## zinc-blende GaSb in F-43m
PET-MAD-S 1.6 (machine-learned potential) results
E_f: -0.24 eV per atom
experiment: formation enthalpy = -41.8 kJ/mol (298 K)

## Ge₂BC₂ in I4/mmm
PET-MAD-S 1.6 (machine-learned potential) results
E_f: 0.99 eV per atom

## Ba₂ZrGeO₆ in Amm2
MACE-MPA-0 (machine-learned potential) results
E_f: -2.82 eV per atom

## MoP in P6₃/mmc
PBE results
E_f: -0.62 eV per atom

## NaCl-type ScSe
LDA results
E_f: -1.78 eV per atom

## TiP in Fm3̄m, initially in the B1 phase
MACE-MPA-0 (machine-learned potential) results
E_f: -1.14 eV per atom
experiment: TiP (hexagonal, P63/mmc): formation enthalpy = -283 kJ/mol (298 K)

## HfZrCN in R3m
TPSS results
remark: doubtful: it includes the strain energy of another functional's geometry
E_f: -1.52 eV per atom

## W₃CrO₁₂ in P4/mmm
PBEsol results
E_f: -1.93 eV per atom

## TaW2Mo in F-43m
PET-OMat-S (machine-learned potential) results
E_f: -0.11 eV per atom

## Fe₂Pt₂SnSb in R3m
PET-OMat-S (machine-learned potential) results
E_f: -0.14 eV per atom

## Au₃In₂Ag in C2/m
PBEsol results
E_f: -0.07 eV per atom

## RbTaO3 in R3m
PBE results
E_f: -2.58 eV per atom